1. β-Ga2O3, titanium-silicon pair (Ti_Ga–Si_Ga), charge +1, at a 4-fold site of Ga and a 6-fold site of Ga, Cs symmetry, local vibrational mode: the highest of 4: r2SCAN (remark: its lab check passed, but had no case like this) change in harmonic wavenumber when the defect's silicon-28 atom is replaced by silicon-30 -11.9 cm^-1
2. α-cristobalite SiO2(101) with 4.9 Q³ silanols/nm², Sb atom (in C6H18ClInSbSi2; bonded to 2 Si and In) of the adsorbed product of the step O-InCl2* + Sb(SiMe3)3 → O-InCl(Sb(SiMe3)2)* + SiMe3Cl (earlier: InCl3 monomer binds at O-H and loses Cl as HCl), coverage 0.61 per nm²: r2SCAN on r2SCAN+rVV10 geometries (remark: the product may have lower forms; less sure, as electrons probably drifted into a level that the hole pulls down) Q_Bader of Sb (final state, incl. core-hole charge) -0.61 e, extra electrons in the adsorbate's Bader volumes with the core hole relative to the ground state (overestimate of charge transfer) 0.14
3. sapphire (Al2O3), silicon-carbon pair (Si_Al–C_Al), charge +1, C3 symmetry, local vibrational mode: the only one, 2-fold degenerate: r2SCAN fraction of the mode's kinetic energy localized on the defect's C atom 0.72, highest single-atom kinetic energy fraction of the mode among 3 O neighbors at 1.40 Å from the defect C atom 0.07, fraction of the mode's kinetic energy on an O atom 1.40 Å from the defect's C (2nd largest fraction among 3 such atoms) 0.07, mode kinetic energy fraction on O at 1.40 Å from the defect C atom (3rd highest value among 3 such neighbors) 0.07
4. Al(CH2CHCH2)(C2H5) adsorbate on NiAl(100), Al-terminated: rev-vdW-DF2 (remark: this method missed its lab check; some starts fell apart, so it may be short-lived) formation energy, ΔE_form, using solid Al, CH4 gas and H2 gas as references 2.25 eV